{"compound": "oxygen vacancy in amorphous indium–gallium–tin oxide (In:Ga:Sn atomic ratio 4:1:1)", "system": "mean over 3 sites with 2 In + 1 Ga around the O site", "method": "DFT-HSE06", "remark": "a learned potential made the glass; not checked against measurements; the RPA puts such levels lower in energy; leaves out sites that trap nothing; some of its traps are shallow in r2SCAN, and may ionise in a larger cell", "transition level below conduction band (+2/0) [eV]": -0.37, "transition level below conduction band (+2/0, after any downhill hop at each charge) [eV]": -0.65, "transition level below conduction band (+2/0, with both charges kept at one site) [eV]": -0.07}
{"compound": "Cl on O's site in amorphous Ga-Zn oxide (Ga:Zn = 5:1)", "system": "mean over sites", "method": "DD-PBE0", "remark": "a learned potential made the glass; not checked against measurements", "transition level below conduction band (+1/-1) [eV]": 0.52}
{"compound": "an interstitial O2 molecule in amorphous Ga-Zn oxide (Ga:Zn = 1:1)", "system": "at a site beside a void where it rests at charge 0 as a triplet O2 molecule, with O bonded to Zn at 2.36 Å, and O bonded to no metal", "method": "HSE06 (relaxed in HSE06)", "remark": "a learned potential made the glass; not checked against measurements, and a related check on crystals missed; one site in one model", "transition level below conduction band (0/-2) [eV]": 0.95, "transition level below conduction band (0/-1) [eV]": 1.08, "transition level below conduction band (-1/-2) [eV]": 0.82}
{"compound": "missing oxygen atom in amorphous In-Hf oxide with an In-to-Hf atomic ratio of 5:1", "system": "mean over 5 sites with 3 In around the O site", "method": "DFT-HSE06", "remark": "a learned potential made the glass; not checked against measurements; the RPA puts such levels lower in energy; leaves out sites that trap nothing; some of its traps are shallow in r2SCAN, and may ionise in a larger cell", "transition level below conduction band (+2/0) [eV]": -0.22, "transition level below conduction band (+2/0, after any downhill hop at each charge) [eV]": -0.40, "transition level below conduction band (+2/0, with both charges kept at one site) [eV]": -0.12}
{"compound": "substitutional S on the P site in freestanding single-layer black phosphorus", "method": "r2SCAN+rVV10", "remark": "such values missed their lab check", "transition level below conduction band (0/-1) [eV]": -0.11}
{"compound": "oxygen interstitial in a-In2O3", "system": "at a site where it rests at charge 0 as a peroxide ion, with O bonded to In at 2.20 Å, In at 2.49 Å, In at 2.58 Å, In at 2.65 Å, and O bonded to In at 2.21 Å, In at 2.27 Å, In at 2.31 Å", "method": "HSE06 (relaxed in HSE06)", "remark": "a learned potential made the glass; not checked against measurements, and a related check on crystals missed; one site in one model; a lower form of another sort isn't counted", "transition level below conduction band (0/-1) [eV]": -0.03, "transition level below conduction band (-1/-2) [eV]": 1.16, "transition level above valence band (0/-1) [eV]": 2.04, "transition level above valence band (-1/-2) [eV]": 0.85}
{"compound": "α-quartz GeO2", "system": "Ta_Ge", "method": "DFT-HSE06", "remark": "spin-orbit coupling matters here, and is left out; less sure for a partly filled d or f shell; the host's gap may be too narrow; this method missed its lab check", "transition level below conduction band (+1/-1) [eV]": 0.67}
{"compound": "O_i defect in amorphous In-Ga-Zn oxide, cation ratio In:Ga:Zn = 1:1:2", "system": "at a site where it rests at charge 0 as a peroxide ion, with O bonded to Ga at 1.93 Å, Zn at 2.04 Å, and O bonded to Ga at 1.89 Å, Zn at 1.97 Å", "method": "HISS", "remark": "a learned potential made the glass; not checked against measurements, and a related check on crystals missed; a single hole may be bound too weakly; one site in one model", "transition level below conduction band (-1/-2) [eV]": 2.27, "transition level above valence band (-1/-2) [eV]": 1.07}